DFT results

interstitial H near the interface of amorphous Al2O3 on SnO(001), 4.9 Å from interface 2 in a-Al2O3, bonded to 1 O for q = +1 and to 2 Al for q = -1; r2SCAN+rVV10 (remark: one site in one model; one charge is only metastable; the same calculation in HSE06 missed its lab check); thermodynamic charge transition level ε(+1/0) referenced to the SnO valence band maximum 1.31 eV